Calculated properties

Task: estimate the GGA-PBE result for Ta<sub>2</sub>ZrHf<sub>3</sub>N<sub>6</sub> (space group No. 5) (uniaxial strain ε = +2.4% along [001]).
Answer: computed E<sub>gap</sub> 0.00 eV

Q: What does PW91 give for Li2Nb4O11 (space group C2/m) (at 12 GPa)?
A: The computed E<sub>gap</sub> is 2.50 eV.

Q: What does TPSS give for Ni5Ge3 (space group C2/c)?
A: The computed E<sub>gap</sub> is 0.00 eV.

Task: estimate the LDA result for SrGa2TiO6 (space group P4/mmm).
Answer: computed E<sub>gap</sub> 0.31 eV

Task: estimate the HSE result for a sheet of Ge2SbScSe5 (-1% biaxial strain in its plane).
Answer: computed E<sub>gap</sub> 0.96 eV

Task: estimate the GW (G0W0 from PBE) result for AlN (space group Fm-3m) (+3.6% shear strain between [001] and [110]).
Answer: computed E<sub>gap</sub> 5.59 eV
Experimentally, unstrained AlN (phase not stated) has a band gap of 6.2 eV (extrapolated to 0 K, Varshni fit).

Task: estimate the HSE result for 1T-platinum disulfide (lattice fixed to that of PtSe<sub>2</sub>).
Answer: computed E<sub>gap</sub> 0.66 eV
Experimentally, unstrained PtS2 (P-3m1) has a band gap of 0.95 eV.

Task: estimate the GGA-PBE result for SnGeSb<sub>4</sub>S<sub>8</sub> (space group No. 8).
Answer: computed E<sub>gap</sub> 0.00 eV

Q: What does HSE06@PBE give for K4P2Zn (space group R-3m) (+0.5% biaxial strain in the (0001) plane)?
A: The computed E<sub>gap</sub> is 1.66 eV.

Task: estimate the GW (G0W0 from PBE) result for PbCoNb (space group No. 216) (+3% (110) biaxial strain).
Answer: computed E<sub>gap</sub> 0.77 eV

Q: What does GGA-PBEsol give for CoCuGeSi (space group Pm) (+1.6% uniaxial strain along [010], other dimensions held)?
A: The computed E<sub>gap</sub> is 0.00 eV.

Task: estimate the HSE06@PBE result for zinc-blende gallium nitride (+2.4% (110) biaxial strain).
Answer: computed E<sub>gap</sub> 2.57 eV
In the lab, unstrained GaN (cubic, F-43m) shows a band gap of 3.23 eV (300 K).

Task: estimate the RPBE result for Cr<sub>7</sub>WN<sub>8</sub> (space group No. 156).
Answer: computed E<sub>gap</sub> 0.00 eV

Q: What does HSE give for HfCaSc<sub>2</sub>O<sub>6</sub> (space group No. 148) (at 3 GPa)?
A: The computed E<sub>gap</sub> is 6.21 eV.

Q: What does HSE06@PBE give for MgPbLi<sub>2</sub>P<sub>2</sub>O<sub>8</sub> (space group No. 147) (uniaxial strain ε = -1.6% along [11-20])?
A: The computed E<sub>gap</sub> is 6.40 eV.

Q: What does rev-vdW-DF2 give for Sn<sub>3</sub>Zn<sub>3</sub>Pt<sub>10</sub> (space group No. 38) (-2.4% (100) biaxial strain)?
A: The computed E<sub>gap</sub> is 0.00 eV.